{"compound": "Sn₃Zn₂Ba₃", "space_group": "Cmcm", "method": "r2SCAN meta-GGA", "reflectance at 450 nm [%]": 56, "reflectance at 550 nm [%]": 55, "reflectance at 633 nm [%]": 53, "reflectance at 650 nm [%]": 53}
{"compound": "BaAu3Zn2", "space_group": "Cmcm", "method": "r2SCAN meta-GGA", "reflectance at 450 nm [%]": 54, "reflectance at 550 nm [%]": 63, "reflectance at 633 nm [%]": 64, "reflectance at 650 nm [%]": 65}